Simulation summary

| crystal | space group | system | theory | remark | result |
|---|---|---|---|---|---|
| ordered Ga$_{0.375}$Al$_{0.625}$As | P3m1 | - | PBEsol | - | lowest optical phonon at the zone centre (negative if imaginary) 31.08 cm⁻¹; mean lattice thermal conductivity at 300 K 29.16 W/(m K); lattice thermal conductivity across the c axis at 300 K 33.12 W/(m K); lattice thermal conductivity along the c axis at 300 K 21.25 W/(m K); mean lattice thermal conductivity at 300 K with a single isotope of each element 29.43 W/(m K) |
| NaLiCdO$_2$ | C2/m | - | HSEsol | - | calculated smallest direct gap 2.446 eV; shear modulus (Hill average) 26.38 GPa; Young's modulus (Hill average) 68.75 GPa; Poisson's ratio (Hill average) 0.303; longitudinal speed of sound in a polycrystal 4.511 km/s; transverse speed of sound in a polycrystal 2.398 km/s |
| ScTi$_2$Co$_3$ | P4/mmm | - | r2SCAN | - | density of states within about 0.4 eV of the Fermi level 0.902 states/eV per atom |
| Mg$_3$Cd$_2$ZnS$_6$ | P-4m2 | - | PET-OMat-S (machine-learned potential) | - | elastic constant C44 28.22 GPa; Poisson's ratio (Hill average) 0.339; longitudinal speed of sound in a polycrystal 5.048 km/s; transverse speed of sound in a polycrystal 2.494 km/s; elastic Debye temperature 290.7 K |
| Pb2Hg2SeTe3 | R-3m | on the lattice of Pb2Sn2SeTe3 | LDA | doubtful | density of states within about 0.2 eV of the Fermi level 0.283 states/eV per atom |
| Ga3AlP2Bi2 | R3m | - | PET-OMat-S (machine-learned potential) | - | lowest optical phonon at the zone centre (negative if imaginary) 26.58 cm⁻¹ |
| Fr$_2$Ga$_2$As$_2$O | C2/m | - | PBEsol | - | hole mass (harmonic mean over directions) 1.619 m_e; shear modulus (Hill average) 19.71 GPa; Young's modulus (Hill average) 48.38 GPa; Poisson's ratio (Hill average) 0.227; longitudinal speed of sound in a polycrystal 2.894 km/s |
| Cd$_2$SnSiP$_4$ | I-4 | - | HSE06 | - | calculated band gap 1.96 eV |
| Ti$_4$MoWAl$_6$ | C2/m | +1.6% strain along [010], no Poisson relaxation | optB88-vdW | - | calculated band gap 0.00 eV |
| Co$_2$NiSn$_4$ | R-3m | - | r2SCAN | - | lowest optical phonon at the zone centre (negative if imaginary) 96.19 cm⁻¹ |
| TaZrMo$_2$P$_4$ | Pmm2 | using the TaNbMo$_2$P$_4$ cell parameters | PBEsol | - | density of states within about 0.2 eV of the Fermi level 0.332 states/eV per atom |
| In$_3$TaS$_4$ | I-43m | - | PBEsol | without LO-TO splitting | highest zone-center phonon frequency 423 cm⁻¹ |
| ordered Si$_{0.5}$Ge$_{0.1}$Sn$_{0.4}$ | I-4m2 | - | PBEsol+D3(BJ) | - | elastic Debye temperature 336.1 K |
| YCd | R-3m | - | SCAN | - | density of states within about 0.4 eV of the Fermi level 0.745 states/eV per atom |
| ZrTiSi | I4/mmm | - | optB88-vdW | doubtful: it includes the strain energy of another functional's geometry | formation energy -0.74 eV per atom |
| BaSrCu4 | Immm | - | PBEsol | - | density of states within about 0.2 eV of the Fermi level 0.409 states/eV per atom; shear modulus (Hill average) 23.28 GPa; Young's modulus (Hill average) 60.37 GPa; Poisson's ratio (Hill average) 0.297; longitudinal speed of sound in a polycrystal 3.682 km/s; transverse speed of sound in a polycrystal 1.980 km/s |